DFT results

Q: What does r2SCAN+U give for Cr2Cu3O8 (P-1)?
A: The G is 34.1 GPa, the elastic modulus (E) is 89.8 GPa, the Poisson ratio is 0.32, the ρ_calc is 4.60 g/cm^3, the bulk modulus B is 75.8 GPa and the universal elastic anisotropy index is 1.6.

Task: estimate the r2SCAN+rVV10 result for La6GeS5 (C2/m).
Answer: mean energy of the filled germanium 4p states measured from the Fermi level -1.61 eV, 3p-projected electron count per S site in the occupied bands 4.5 and mean energy of the filled sulfur 3p states measured from the Fermi level -4.50 eV